crystal; case; theory; result
PtSSe; As incorporated on the S sublattice in a sheet, 25% As; GGA-PBEsol; "thickness d from the bottommost to the topmost atom 2.749 angstrom; mean distance between the dopant and its 3 nearest neighbours 2.439 angstrom; relative change in area per atom 2.815 %"
SnHfSe4; In incorporated on the Sn sublattice in a sheet, 16.7% In; GGA-PBEsol; "thickness d from the bottommost to the topmost atom 3.311 angstrom; mean distance between the dopant and its 6 nearest neighbours 2.760 angstrom; relative change in area per atom -0.230 %"
Bi2Sb2SeS3Te2; neutral Te vacancy (next to 2 Bi and 4 Sb) in a sheet, 20-atom cell; GGA-PBE; "thickness d from the bottommost to the topmost atom 7.199 angstrom; average outward displacement of the defect's nearest neighbors -0.121 angstrom; maximum host-atom displacement 0.323 angstrom"
PtSe2; Bi incorporated on the Pt sublattice in a sheet, 14.3% Bi; GGA-PBE; "thickness d from the bottommost to the topmost atom 2.906 angstrom; mean distance between the dopant and its 6 nearest neighbours 2.846 angstrom; relative change in area per atom 1.646 %"